Calculated properties

Q: What does HSE12 give for the (010) surface of Zn5Pd6Hf in Cmmm (t_film = 12.0 Å)?
A: The calculated band gap is 0.0 eV.

Q: What does PBEsol give for ZnSr2Ge2OS6 in P-421m?
A: The shear modulus (Hill average) is 24.34 GPa, the Young's modulus (Hill average) is 62.62 GPa, the elastic constant C11 is 85.39 GPa, the elastic constant C12 is 39.37 GPa, the elastic constant C13 is 27.06 GPa and the elastic constant C33 is 83.34 GPa.

Q: What does MACE-MPA-0 (machine-learned potential) give for Na3KO2 in Imma?
A: The bulk modulus is 30 GPa.

Task: estimate the r2SCAN result for the Hf(Nb) defect in 2H-NbSe2 (1 out of 8) (remark: doubtful: the cells may differ in a second way, such as a distortion that only some of them made, so their differences needn't come from the stated change).
Answer: density of states within about 0.4 eV of the Fermi level 0.594 states/eV per atom

Task: estimate the HSE06 result for CdCu2SiS2Se2 in C2.
Answer: calculated widest gap near the Fermi level 1.903 eV and calculated gap between filled and empty levels 1.903 eV

Task: estimate the HSE06 result for the (110) surface of CuScSrSSe2 in Cmcm (t_film = 11.2 Å).
Answer: ionization energy 5.3 eV

Q: What does AM05 give for the (100) surface of VMgGe in P4/nmm (t_film = 9.5 Å)?
A: The density of states within about 0.2 eV of the Fermi level is 0.713 states/eV per atom.

Task: estimate the HSE06 result for the (100) surface of MoWTa6 in I4/mmm (t_film = 9.1 Å).
Answer: work function 4.9 eV

Q: What does PBEsol give for CsReF6 in R-3?
A: The net moment is 0.2 μB/atom.

Task: estimate the PET-OMAD-S (machine-learned potential) result for Ta2NbW3Al2 in C2.
Answer: shear modulus (Hill average) 90.51 GPa, Young's modulus (Hill average) 236.1 GPa, highest zone-centre vibration of the computed cell 314.2 cm⁻¹, energy of mixing from Ta3W3Al2 and Nb3W3Al2 in the R32 structure -0.519 meV/atom, Poisson's ratio (Hill average) 0.304 and longitudinal speed of sound in a polycrystal 4.845 km/s

Q: What does vdW-DF give for the V(Y)^{0} defect (site 1 of 2) in AlInY2N4 in Pm (cell size N_atoms = 32)?
A: The net spin moment of the cell is 3 μB and the largest spin moment on one atom is 0.575 μB.

Q: What does PET-OMAD-S (machine-learned potential) give for BaLaAl2Ge2 in P-3m1?
A: The elastic constant C44 is 41.98 GPa, the Poisson's ratio (Hill average) is 0.258, the longitudinal speed of sound in a polycrystal is 4.262 km/s, the transverse speed of sound in a polycrystal is 2.433 km/s and the elastic Debye temperature is 274.4 K.

Task: estimate the PBEsol result for a thin (10-10)-oriented layer of InPt2Gd (thickness of about 8 Å, with substitution of the outermost Gd by La).
Answer: mean distance to the nearest neighbour 2.727 Å, height between the outermost atoms 6.286 Å and distance from a replaced site to the nearest atom of the rest of the film 2.887 Å

Task: estimate the rMS-RPBEl result for Ca2MgCu3Sn4 in C222.
Answer: density of states within about 0.4 eV of the Fermi level 0.350 states/eV per atom

Q: What does r2SCAN+rVV10 give for the (110) surface of HfCoNiGa in F-43m (4.2 Å film)?
A: The work function is 4.0 eV.

Q: What does HSE06 give for the (010) surface of Al5Pd2Ba in Immm (t_film = 7.3 Å) (remark: doubtful: it includes the strain energy of another functional's geometry)?
A: The surface energy is 1.2 J/m2.

Task: estimate the PBEsol result for the (100) surface of HfSc2Ge2 in P4/mbm (t_film = 3.6 Å).
Answer: density of states within about 0.2 eV of the Fermi level 1.445 states/eV per atom

Q: What does r2SCAN+rVV10 give for vanadium at the Mn position in Ni9CoMn2 in P4/mmm (1 out of 8) (remark: doubtful)?
A: The density of states within about 0.4 eV of the Fermi level is 0.771 states/eV per atom, the spin polarisation near the Fermi level is -50.22 %, the net spin moment of the cell is 57.02 μB and the largest spin moment on one atom is 3.693 μB.

Task: estimate the HSE12s result for AlCo2YC in Cmcm.
Answer: calculated band gap 0.0 eV

Task: estimate the WC result for Ta substituting for Nb in NbRu2Pt in P4/mmm (1 in 8) (remark: doubtful: it includes the strain energy of another functional's geometry).
Answer: substitution energy -0.2 eV

Task: estimate the PBEsol result for a thin (100)-oriented layer of HgCd2Te3 (approximately 14 Å in thickness, {11-20}-oriented in the parent hexagonal frame, sulfur in place of the outermost tellurium).
Answer: mean distance to the nearest neighbour 2.647 Å, height between the outermost atoms 10.98 Å and distance from a replaced site to the nearest atom of the rest of the film 2.459 Å

Task: estimate the HSE06 result for the H(i)^{0} defect in Ta3Ba4LiO12 in Im-3m (cell size N_atoms = 40).
Answer: calculated widest gap near the Fermi level 4.330 eV and calculated gap between filled and empty levels 0.000 eV

Q: What does OFR2 give for the V(Sb)^{0} defect (6-fold site) in Pd6BaSb4 in P-6m2 (33-atom supercell, elemental reference states) (remark: doubtful: it includes the strain energy of another functional's geometry)?
A: The defect formation energy is 1.6 eV.

Q: What does r2SCAN give for the Ti(Ge) defect in α-cristobalite GeO2 in P41212 (1 out of 8)?
A: The lattice constant a is 5.073 Å, the lattice constant c is 7.150 Å, the mean distance from the doped site to its 4 nearest neighbours is 1.812 Å and the change in volume per atom is 3.530 %.